Simulation summary

## reaction Ru(CH2CHCH2)(CH2CCH2)(cod)* → Ru(CH2CHCH2)(cod)* + CH2CCH2* on Ru(0001), cod: 1,5-cyclooctadiene
RPBE//rev-vdW-DF2 results
remark: a bond is so stretched that an adsorbate may be little more than its pieces; the barrier may be far too high, as the path may not begin at the reactant's lowest pose
forward barrier Ea,fwd, referenced to the adsorbed reactant: 0.30 eV

## CC(O)CO* dissociation to CC(C)O* + O* at the (111) surface of molybdenum
optB88-vdW//rev-vdW-DF2 results
remark: the same calculation in rev-vdW-DF2 missed its lab check
forward barrier Ea,fwd, referenced to the adsorbed reactant: 0.81 eV

## the reaction MeCpH* → (MeCp)* + H* on Ir(111), MeCpH: 1-methylcyclopentadiene
r²SCAN+rVV10//rev-vdW-DF2 results
remark: the same calculation in rev-vdW-DF2 missed its lab check
forward barrier Ea,fwd, referenced to the adsorbed reactant: 0.53 eV
saddle-point energy with respect to the gaseous reactant: -2.40 eV

## the reaction Rh(CH2CHCH)* → Rh* + CH2CHCH* on Rh(211)
r²SCAN+rVV10//rev-vdW-DF2 results
remark: the same calculation in rev-vdW-DF2 missed its lab check; the saddle has no imaginary mode on a rigid slab; the slab's lower magnetic state isn't used
forward barrier Ea,fwd, referenced to the adsorbed reactant: 0.41 eV